Compound & Space group & Case & Functional & Remark & Result \\
\hline
Hf3Te2Se & R32 & - & HSE06 & - & atomic volume 21.9 Å3/atom \\
orthorhombic HZO & Cmmm, #65 & - & r2SCAN & - & density 7.307 g/cc; average nearest-neighbor distance 2.085 angstrom; lattice constant a 6.842 angstrom; b 6.858 angstrom; unit-cell parameter c 3.233 angstrom; shortest distance between zirconium and a neighbouring atom 2.102 angstrom \\
tetragonal Al1 As1 Ga2 Sb2 & I-4m2, #119 & -1% [110] uniaxial strain & PBEsol & - & electronic density of states near the Fermi level (within about 0.2 eV) 0.366 states/eV per atom; E_strained − E_unstrained 0.767 meV atom⁻¹; applied uniaxial stress (σ > 0 for tension) -1.126 GPa \\
CsZnI3 & Cmc21 & at 1.5 GPa & r2SCAN & - & largest Zn–ligand distance in the first coordination shell 2.648 angstrom; ΔV/V0 -12.10 % \\
orthorhombic C4 Hf2 Nb1 Ta1 & Cmmm, #65 & - & v2-sregTM & - & calculated Eg 0.00 eV \\
rhombohedral Ge2 Si3 & R3m, #160 & - & GFN1-xTB (tight binding) & - & wavenumber of the lowest-lying optical phonon at the Brillouin zone centre (negative if imaginary) 49.57 1/cm \\
trigonal Al2 As3 Ga1 & P3m1, #156 & biaxially strained by +0.8% in the (11-20) plane & PET-OMat-S (machine-learned potential) & - & atomic volume 23.9 Å3/atom \\
Zr6WPt & I4/mmm & - & LDA & - & electronic density of states near the Fermi level (within about 0.2 eV) 1.161 states/eV per atom \\
rhombohedral Al2 B4 Hf3 & R32, #155 & -0.8% [1-100] uniaxial strain & HSE06 & - & electronic density of states near the Fermi level (within about 0.2 eV) 0.111 states/eV per atom; E_strained − E_unstrained 0.759 meV atom⁻¹; applied uniaxial stress (σ > 0 for tension) -2.497 GPa \\
cubic Al1 Ga3 Sb4 & P-43m, #215 & P = 8 GPa & r2SCAN & doubtful: the differences between the cells may be largely numerical noise or rounding & wavenumber of the lowest-lying optical phonon at the Brillouin zone centre (negative if imaginary) 52.21 1/cm \\
orthorhombic Br1 F3 Pd1 Rb2 & Amm2, #38 & - & PBEsol & without LO-TO splitting & highest optical phonon frequency at Γ 509 1/cm \\
tetragonal Ca1 Ga1 Rh2 Si1 & I4mm, #107 & - & HSE06 & - & calculated Eg 0.00 eV \\
orthorhombic Ag1 O4 P1 Sr1 & Cmcm, #63 & - & PBEsol & - & static dielectric constant κ 10.1 \\
monoclinic strontium aluminum tantalate & C2/m, #12 & - & PBEsol & without LO-TO splitting & highest optical phonon frequency at Γ 856 1/cm \\
tetragonal As2 Ga3 N1 & I-4m2, #119 & - & MS-PBEl & - & atomic volume 18.8 Å3/atom \\
BGe2P & I-42d & - & r2SCAN & - & formation enthalpy -0.02 eV/atom \\
hexagonal In1 N2 Ti4 Zn1 & P-6m2, #187 & -3% [1-100] uniaxial strain & HSE06 & - & electronic density of states near the Fermi level (within about 0.2 eV) 0.355 states/eV per atom; E_strained − E_unstrained 10.46 meV atom⁻¹; applied uniaxial stress (σ > 0 for tension) -7.645 GPa \\
orthorhombic Ga1 In1 Mo2 O8 & Imm2, #44 & - & LDA & - & electronic density of states near the Fermi level (within about 0.4 eV) 0.451 states/eV per atom; DOS spin polarization near EF 14.46 %; largest on-site spin moment 0.749 μ_B \\
tetragonal C1 Ni1 Y2 Zn1 & P4/mmm, #123 & - & HSE06 & - & single-crystal elastic constant C33 212.0 GPa; single-crystal elastic constant C44 44.12 GPa; Poisson's ratio (Voigt–Reuss–Hill average) 0.317; speed of sound (longitudinal, polycrystalline) 5.234 km s⁻¹; vt (polycrystal) 2.708 km s⁻¹; θD from the mean sound velocity 343.6 K \\
rhombohedral molybdenum(III) oxide & R-3c, #167 & +1.5% [11-20] uniaxial strain & PET-MAD-S 1.6 (machine-learned potential) & without LO-TO splitting & highest optical phonon frequency at Γ 656 1/cm \\
monoclinic Ba1 Cu1 Se3 Y1 & P2_1/m, #11 & - & HSE06 & - & calculated Eg^dir 1.459 eV \\
rhombohedral rhodium aluminide & R-3m, #166 & - & PBEsol+DMFT & - & largest local d moment surviving at long times in the paramagnet 0.028 μ_B; largest instantaneous d-electron local moment 1.120 μ_B; quasi-particle mass in units of the bare band mass 1.069 \\
cubic C1 Sc3 Si1 & Pm-3m, #221 & - & PBEsol & - & bulk resistivity at room temperature 26.8 uOhm cm \\
hexagonal Al1 Cu1 & P6/mmm, #191 & fixed NiAl cell & PBEsol & - & wavenumber of the lowest-lying optical phonon at the Brillouin zone centre (negative if imaginary) 47.71 1/cm \\
SrAl4S7 & C2/c & - & PBEsol & - & highest Gamma-point phonon wavenumber of the calculated cell 517.8 1/cm \\
monoclinic K1 O2 Rb1 & C2/c, #15 & - & mBJ & - & calculated Eg 5.46 eV \\
monoclinic Hf1 Mg2 O4 & C2/m, #12 & biaxially strained by -0.75% in the (100) plane & HSE06 & - & calculated Eg^dir 5.571 eV \\
monoclinic Ga4 Hf1 Zr3 & Cm, #8 & - & HSEsol & - & electronic density of states near the Fermi level (within about 0.2 eV) 0.458 states/eV per atom \\
orthorhombic Al1 Au1 Cu1 & Ama2, #40 & - & PET-MAD-S 1.6 (machine-learned potential) & - & formation enthalpy -0.28 eV/atom \\
tetragonal Ca1 Ge1 Ru2 Si1 & I4mm, #107 & fixed CaCo2SiGe cell & r2SCAN & - & 300 K lattice-scattering resistivity in the basal plane 18.93 uOhm cm; phonon-limited electrical resistivity ρc at 300 K 37.65 uOhm cm; dimensionless electron–phonon coupling λel-ph 0.442; electronic mean free path ℓ at 300 K 5.028 nm \\
trigonal Al2 Sc1 Si2 & P-3m1, #164 & - & WC & - & electronic density of states near the Fermi level (within about 0.2 eV) 0.364 states/eV per atom \\
monoclinic Cd1 In1 S1 Sb1 & Cm, #8 & - & HSE06 & - & atomic volume 30.5 Å3/atom \\